First-principles data

Formula; Case; Method; Remark; Result
polar o-phase (Pca21) ZrO2 (001) film with 4 layers of metal ions and vacuum on both sides; polar axis c, in-plane lattice relaxed, with areas as cut, bare, faces named by its polarization as cut; HSE06 on r2SCAN+rVV10 geometries; "not checked against measurements; the film left that phase as it relaxed, and what it became depends on the search"; "excess energy per surface area (mean of both faces, relative to the crystal) 0.732 J/m²; energy relative to the bulk monoclinic (P21/c) phase 367.5 meV per cation; vacuum level at the polarization's positive face minus that at its negative face 0.00 eV"
polar o-phase (Pca21) HfO2 (011) film with 8 layers of metal ions and vacuum on both sides; polar axis c, with 1 HCl taken up on each face per 37 Å² cell; PBEsol on r2SCAN+rVV10 geometries; "not checked against measurements; includes the effect of the field from its faces' net charge; it may have no barrier to the lower form; only metastable"; "excess energy per surface area (mean of both faces, relative to the crystal and free HCl at 0 K) 0.791 J/m²; energy relative to the bulk monoclinic (P21/c) phase and free HCl at 0 K 289.1 meV per cation"
polar o-phase (Pca21) Hf0.5Zr0.5O2 (011) film with 8 layers of metal ions and vacuum on both sides; polar axis c, Hf and Zr in alternate planes, with 2 × (O replaced by 2 F) on each face per 37 Å² cell; LDA on r2SCAN+rVV10 geometries; "not checked against measurements; includes the effect of the field from its faces' net charge"; "excess energy per surface area (mean of both faces, relative to the crystal and free HF and H2O at 0 K) -0.211 J/m²; energy relative to the bulk monoclinic (P21/c) phase and free HF and H2O at 0 K -18.4 meV per cation"